Compound & System & Method & Remark & Effective coordination of O atoms & d_mean(O), bond length [angstrom] \\
\hline
polar orthorhombic (Pca21) Hf0.5Zr0.5O2 with Ba on 6.25% of the cation sites and compensating vacancies on 3.12% of the O sites & (111) film at +2% biaxial strain, one quasi-random Hf15Zr15Ba2O62 cell & r2SCAN+rVV10 & the polar phase is strongly distorted & 3.2 & 2.139 \\
Y-Ta co-doped m-ZrO2 (P21/c), 3.12 cat% Y and 3.12 cat% Ta & fully relaxed, single Zr30YTaO64 SQS & r2SCAN+rVV10 & - & 3.4 & 2.141 \\
antipolar Pbca ZrO2 co-doped with 12.5% Gd and 6.25% Si on the cation sublattice and charge-compensated by 3.12% vacancies on the O sublattice & fully relaxed, single Zr26Gd4Si2O62 SQS & r2SCAN+rVV10 & - & 3.0 & 2.091 \\
w-Zn0.67Mg0.33O with 4.17% Sc and 2.08% compensating vacancies on the cation sublattice & fully relaxed, single Zn29Mg16Sc2O48 SQS & r2SCAN+rVV10 & - & 3.9 & 1.970 \\
polar Pca2₁ phase of Hf0.5Zr0.5O2 with 6.25 cat.% Gd and compensating vacancies on 1.56% of O sites & Hf15Zr15Gd2O63 SQS supercell, one configuration, matched to the polar phase's (111) plane at +2% biaxial strain, own lowest-energy orientation & r2SCAN+rVV10 & - & 3.3 & 2.151 \\
polar orthorhombic (Pca21) Hf0.5Zr0.5O2 with Ce on 6.25% of the cation sites & (111) film, biaxial strain ε = +1%, one quasi-random cation arrangement in a Hf15Zr15Ce2O64 cell & r2SCAN+rVV10 & - & 3.4 & 2.152 \\
Sc/Ta co-substituted Pca2₁ HfO2 (Sc on 12.5% of cation sites, Ta on 12.5% of cation sites) & fully relaxed, single Hf24Sc4Ta4O64 SQS & r2SCAN+rVV10 & - & 3.4 & 2.116 \\
Gd,Ti-codoped polar orthorhombic (Pca2_1) HfO2 with Gd on 12.5% and Ti on 6.25% of the cation sites and compensating vacancies on 3.12% of the O sites & fully relaxed, single Hf26Gd4Ti2O62 SQS & r2SCAN+rVV10 & the polar phase is strongly distorted & 3.3 & 2.126 \\
Ni-doped tetragonal (P42/nmc) Hf0.5Zr0.5O2 with Ni on 6.25% of cation sites and compensating vacancies on 3.12% of O sites & fully relaxed, single Hf15Zr15Ni2O62 SQS & r2SCAN+rVV10 & - & 3.4 & 2.136 \\
Gd-Nb co-doped m-ZrO2 (P21/c), 3.12 cat% Gd and 3.12 cat% Nb & fully relaxed, single Zr30GdNbO64 SQS & r2SCAN+rVV10 & - & 3.4 & 2.142 \\
Y/Nb co-substituted Pca2₁ HfO2 (Y on 6.25% of cation sites, Nb on 6.25% of cation sites) & (001) film, biaxial strain ε = 0%, one quasi-random cation arrangement in a Hf28Y2Nb2O64 cell & r2SCAN+rVV10 & - & 3.4 & 2.128 \\
layered hexagonal (flat-constrained) Ga0.75Sc0.25N anion-doped with O on 12.5% of anion sites and charge-compensated by vacancies on 4.17% of cation sites & fully relaxed, single Ga34Sc12N42O6 SQS & r2SCAN+rVV10 & - & 3.4 & 2.013 \\
polar Pca2₁ phase of Hf0.5Zr0.5O2 with 3.12 cat.% Mg and compensating vacancies on 1.56% of O sites & (111) film, biaxial strain ε = -2%, one quasi-random cation arrangement in a Zr16Hf15MgO63 cell & r2SCAN+rVV10 & - & 3.4 & 2.121 \\
polar Pca2₁ phase of Hf0.5Zr0.5O2 with 6.25 cat.% Y and compensating vacancies on 1.56% of O sites & (111) film, biaxial strain ε = -2%, one quasi-random cation arrangement in a Hf15Zr15Y2O63 cell & r2SCAN+rVV10 & - & 3.4 & 2.126 \\
lanthanum and silicon co-doped monoclinic ZrO2 (P21/c) on 6.25% and 3.12% of cation sites respectively, with 1.56% of O sites vacant for charge compensation & fully relaxed, single Zr29La2SiO63 SQS & r2SCAN+rVV10 & the monoclinic phase is strongly distorted & 3.1 & 2.112 \\
Ba-doped tetragonal (P42/nmc) Hf0.5Zr0.5O2 with Ba on 3.12% of cation sites and compensating vacancies on 1.56% of O sites & Zr16Hf15BaO63 SQS supercell, one configuration, matched to the polar phase's (111) plane at +2% biaxial strain, own lowest-energy orientation & r2SCAN+rVV10 & the tetragonal cell is distorted, and is tetragonal only on average & 3.3 & 2.145 \\